compound  space group  case  theory  result
B3 BeTe  -  -  PBEsol, with HSE06's band energies  percentage of hole resistivity due to acoustic phonon scattering (rounded to the nearest 5%) 30 %; momentum scattering time of holes 120 fs; hole mobility μ_h along the most favorable axis, calculated with full matrix elements 520 cm² V⁻¹ s⁻¹; thermopower magnitude at a hole density of 10¹⁸ cm⁻³ from the same model 380 uV/K; density of states effective mass m*_d of holes from HSE06 bands 0.64 m_0; hole mobility weighted by the density-of-states effective mass to the power 3/2 260 cm² V⁻¹ s⁻¹
chalcopyrite CuBS₂  -  carriers: holes  PBEsol, with HSE06's band energies  percentage of hole resistivity due to acoustic phonon scattering (rounded to the nearest 5%) 10 %; density of states effective mass m*_d of holes from HSE06 bands 0.80 m_0
CdBeSe2  I-42d  carriers: holes  PBEsol, with HSE06's band energies  percentage of hole resistivity due to acoustic phonon scattering (rounded to the nearest 5%) 5 %; density of states effective mass m*_d of holes from HSE06 bands 0.73 m_0
indium aluminum antimonide (InAl₂Sb₃)  Imm2  -  PBEsol, with HSE06's band energies  percentage of hole resistivity due to acoustic phonon scattering (rounded to the nearest 5%) 15 %; momentum scattering time of holes 110 fs; hole mobility μ_h along the most favorable axis, calculated with full matrix elements 800 cm² V⁻¹ s⁻¹; thermopower magnitude at a hole density of 10¹⁸ cm⁻³ from the same model 350 uV/K; density of states effective mass m*_d of holes from HSE06 bands 0.36 m_0; hole mobility weighted by the density-of-states effective mass to the power 3/2 120 cm² V⁻¹ s⁻¹
chalcopyrite CuBSe₂  I4̄2d  -  PBEsol, with HSE06's band energies  percentage of hole resistivity due to acoustic phonon scattering (rounded to the nearest 5%) 5 %; momentum scattering time of holes 210 fs; μ_p ∥ c (uniaxial crystal) 990 cm² V⁻¹ s⁻¹; hole mobility μ_h along the most favorable axis, calculated with full matrix elements 990 cm² V⁻¹ s⁻¹; thermopower magnitude at a hole density of 10¹⁸ cm⁻³ from the same model 360 uV/K; density of states effective mass m*_d of holes from HSE06 bands 0.58 m_0
copper gold tantalum telluride (Cu₂AuTaTe₄)  P4̄2m  carriers: holes  PBEsol, with HSE06's band energies  percentage of hole resistivity due to acoustic phonon scattering (rounded to the nearest 5%) 15 %; density of states effective mass m*_d of holes from HSE06 bands 0.35 m_0